Computed values

InAuGeSe3 (Cmcm, No. 63) was studied in r2SCAN, where its theoretical density equals 7.12 g/cm³.
Within r2SCAN, Ba5Yb8Zn4O21 (I4/m) is found to have a theoretical density of 8.46 g/cm³.
In the lab, Ti2N (P42/mnm) shows a density of 4.913 g/cm³ (X-ray density). Within r2SCAN, Ti2N (P-3m1, No. 164) is found to have a theoretical density of 4.93 g/cm³.
Ir5Ta4 (I4/mmm, No. 139) was studied in r2SCAN (remark: elastically unstable), where its theoretical density equals 19.7 g/cm³.
Co2K6O5 (P4_2/mnm, No. 136) was studied in r2SCAN+U (remark: elastically unstable), where its theoretical density equals 2.81 g/cm³.
Co3VZr2 (P6_3/mmc, No. 194) was studied in r2SCAN, where its theoretical density equals 8.00 g/cm³.
Within r2SCAN, NaSc(SeO3)2 (Pnma) is found to have a theoretical density of 3.73 g/cm³.
Within r2SCAN, Ga7Ag3Mg (P3m1, No. 156) (remark: elastically unstable) is found to have a theoretical density of 6.97 g/cm³.
CePdGa6 (P4/mmm) was studied in r2SCAN, where its theoretical density equals 7.37 g/cm³.
Within r2SCAN, GaCo4Hf (F-43m, No. 216) is found to have a theoretical density of 10.3 g/cm³.
Within r2SCAN+U+rVV10, Fe3Sb2O4Br4 (Cmce) is found to have a theoretical density of 4.68 g/cm³.
C11H14BrKN4O2Pt (C2/m) was studied in r2SCAN+rVV10 (remark: elastically unstable), where its theoretical density equals 2.53 g/cm³.
Within r2SCAN+rVV10, U3TiSb5 (P63/mcm) is found to have a theoretical density of 10 g/cm³.
TaLaBa2O6 (P2_1/c, No. 14) was studied in r2SCAN, where its theoretical density equals 7.08 g/cm³.
Within r2SCAN+rVV10, CuC8H16S4Br (I4) is found to have a theoretical density of 2.10 g/cm³.
Within r2SCAN, Al4Pd3Ca2Si (P-4m2, No. 115) is found to have a theoretical density of 4.74 g/cm³.